CH3CCC* → CH2CCC* + H* on Co/Si-terminated CoSi2(110)
functional: rev-vdW-DF2
remark: this method missed its lab check
intrinsic activation energy of the surface step, from the adsorbed reactant: 0.66 eV

hydrogen interstitial in a-SnO2, charge -1, with H bonded to Sn at 1.72 Å, and 2.40 Å from the nearest O
functional: DFT (r2SCAN)
remark: a learned potential made the glass; this method's wavenumbers just missed their lab check
ω_max of H (harmonic): 1896 cm-1
Bader charge of the hydrogen atom: -0.34 e